[DFT-LDA] SnSiSeTe in SnS-type monolayer form, Si and Te up, Sn and Se down, with no polar displacement, on the polar form's lattice (remark: not checked against measurements; the gap closes, so it's sensitive to the k-mesh): E − E_polar = 13.93 meV per 4-atom cell
[HSE06 on r²SCAN+rVV10 geometries] SnS-type Janus monolayer Pb₂STe having Pb–S atoms on the top face and Pb–Te atoms on the bottom face, with no polar displacement, on the polar form's lattice (remark: not checked against measurements): E − E_polar = 90.23 meV per 4-atom cell